Calculated properties

According to PBE0-D3(BJ)//ωB97X-D3(BJ), the gas-phase dissociative electron attachment e⁻ + Ru(acac)2(cod) → Ru(acac)2⁻ + cod (acac: acetylacetonato, cod: 1,5-cyclooctadiene) (remark: not checked against measurements) has a thermodynamic threshold energy at 0 K of 1.13 eV.
According to ωB97M-V//ωB97X-D3(BJ), the gas-phase dissociative ionization e⁻ + MnCp(CO)2(N2) → MnCp(CO)2⁺ + N2 + 2 e⁻ (remark: a ground state's spin is unsure) has a thermodynamic threshold energy at 0 K of 7.33 eV.
At the ωB97M-V//ωB97X-D3(BJ) level, the gas-phase dissociative electron attachment e⁻ + La(NH2)(NEtMe)2 → La(NH2)(NEtMe) + NEtMe⁻ (remark: not checked against measurements) shows a thermodynamic threshold energy at 0 K of 2.93 eV.
At the CCSD(T)//ωB97X-D3(BJ) level, the gas-phase dissociative ionization e⁻ + SnMe3(NCO) → SnMe3⁺ + NCO + 2 e⁻ (remark: not checked against measurements) shows a thermodynamic threshold energy at 0 K of 10.64 eV.
According to CCSD(T)//ωB97X-D3(BJ), the gas-phase dissociative ionization e⁻ + LaCl2(NEtMe) → LaCl(NEtMe)⁺ + Cl + 2 e⁻ (remark: not checked against measurements) has a thermodynamic threshold energy at 0 K of 10.44 eV.
At the ωB97M-V//ωB97X-D3(BJ) level, the gas-phase dissociative electron attachment e⁻ + SiCl3(iPr-amd) → SiCl3⁻ + iPr-amd (iPr-amd: N,N'-diisopropylacetamidinato) (remark: not checked against measurements) shows a thermodynamic threshold energy at 0 K of 1.34 eV.
At the PBE0-D3(BJ)//ωB97X-D3(BJ) level, the gas-phase dissociative ionization e⁻ + TeMe(OSiMe3) → TeMe⁺ + OSiMe3 + 2 e⁻ (remark: not checked against measurements) shows a thermodynamic threshold energy at 0 K of 10.98 eV.
According to CCSD(T)//ωB97X-D3(BJ), the gas-phase dissociative electron attachment e⁻ + SiCl2(NMe2)2 → SiCl(NMe2)2 + Cl⁻ (remark: not checked against measurements) has a thermodynamic threshold energy at 0 K of 1.41 eV.
At the ωB97M-V//ωB97X-D3(BJ) level, the gas-phase ion-pair formation e⁻ + Ti(NMe2)3(O2CH) → Ti(NMe2)2(O2CH)⁻ + NMe2⁺ (rearranged) + e⁻ (remark: not checked against measurements; a ground state's spin is unsure) shows a thermodynamic threshold energy at 0 K of 8.32 eV.
According to CCSD(T)//ωB97X-D3(BJ), the gas-phase dissociative ionization e⁻ + S(NHMe)(NEtMe) → S(NEtMe) + NHMe⁺ (rearranged) + 2 e⁻ (remark: not checked against measurements) has a thermodynamic threshold energy at 0 K of 8.22 eV.
At the ωB97M-V//ωB97X-D3(BJ) level, the gas-phase ion-pair formation e⁻ + Fe(CO)4(NCMe) → Fe(CO)3(NCMe)⁻ (rearranged) + CO⁺ + e⁻ (NCMe: acetonitrile) (remark: not checked against measurements; the double hybrid and the other functionals disagree) shows a thermodynamic threshold energy at 0 K of 13.72 eV.
At the ωB97M-V//ωB97X-D3(BJ) level, the gas-phase dipolar dissociation e⁻ + LaCl3(CO) → LaCl3⁻ + CO⁺ + e⁻ (remark: not checked against measurements) shows a thermodynamic threshold energy at 0 K of 13.32 eV.
At the PBE0-D3(BJ)//ωB97X-D3(BJ) level, the gas-phase dissociative ionization e⁻ + SbCl2(OtBu) → SbCl2⁺ + OtBu + 2 e⁻ (remark: not checked against measurements) shows a thermodynamic threshold energy at 0 K of 11.30 eV.
At the PBE0-D3(BJ)//ωB97X-D3(BJ) level, the gas-phase dissociative electron attachment e⁻ + Ni(allyl)(hfac) → Ni(allyl)⁻ + hfac (hfac: hexafluoroacetylacetonato) (remark: not checked against measurements) shows a thermodynamic threshold energy at 0 K of 4.13 eV.
At the ωB97M-V//ωB97X-D3(BJ) level, the gas-phase dissociative electron attachment e⁻ + RhCp(CO)(NCMe) → Rh(CO)(NCMe)⁻ (rearranged) + Cp (NCMe: acetonitrile) (remark: not checked against measurements) shows a thermodynamic threshold energy at 0 K of 1.53 eV.
At the ωB97M-V//ωB97X-D3(BJ) level, the gas-phase dissociative ionization e⁻ + LaCl2(OEt) → LaCl2⁺ + OEt + 2 e⁻ (remark: not checked against measurements; a structure keeps a stray imaginary mode) shows a thermodynamic threshold energy at 0 K of 10.87 eV.
At the CCSD(T)//ωB97X-D3(BJ) level, the gas-phase ion-pair formation e⁻ + TiCl4(OH2) → TiCl3(OH2)⁺ + Cl⁻ + e⁻ (remark: not checked against measurements; some of this molecule's thresholds have a large triples correction) shows a thermodynamic threshold energy at 0 K of 7.27 eV.
At the B2GP-PLYP-D3(BJ)//ωB97X-D3(BJ) level, the gas-phase ion-pair formation e⁻ + Hf(NMe2)(OH) → Hf(OH)⁻ + NMe2⁺ (rearranged) + e⁻ (remark: not checked against measurements) shows a thermodynamic threshold energy at 0 K of 9.89 eV.
At the CCSD(T)//ωB97X-D3(BJ) level, the gas-phase dissociative electron attachment e⁻ + AlMe2(StBu) → AlMe(StBu) + CH3⁻ (remark: not checked against measurements) shows a thermodynamic threshold energy at 0 K of 3.44 eV.
According to PBE0-D3(BJ)//ωB97X-D3(BJ), the gas-phase ion-pair formation e⁻ + MoO2Cl(NMe2) → MoO2Cl⁻ + NMe2⁺ (rearranged) + e⁻ (remark: not checked against measurements; a ground state's spin is unsure) has a thermodynamic threshold energy at 0 K of 7.02 eV.
At the ωB97M-V//ωB97X-D3(BJ) level, the gas-phase dissociative ionization e⁻ + SeH(hmds) → SeH⁺ + hmds + 2 e⁻ (hmds: bis(trimethylsilyl)amido) (remark: not checked against measurements) shows a thermodynamic threshold energy at 0 K of 12.30 eV.
At the CCSD(T)//ωB97X-D3(BJ) level, the gas-phase dissociative electron attachment e⁻ + SiMe3(OAc) → SiMe3 + OAc⁻ (remark: not checked against measurements) shows a thermodynamic threshold energy at 0 K of 2.11 eV.
According to B2GP-PLYP-D3(BJ)//ωB97X-D3(BJ), the gas-phase dissociative ionization e⁻ + Fe(C2Me2)(CO)4 → Fe(CO)4⁺ + MeC≡CMe + 2 e⁻ (C2Me2: 2-butyne) (remark: not checked against measurements; the double hybrid and the other functionals disagree; a ground state's spin is unsure) has a thermodynamic threshold energy at 0 K of 10.02 eV.
According to CCSD(T)//ωB97X-D3(BJ), the gas-phase dipolar dissociation e⁻ + MoCl5(SH) → MoCl5⁻ + SH⁺ + e⁻ (remark: not checked against measurements; a large triples correction) has a thermodynamic threshold energy at 0 K of 7.00 eV.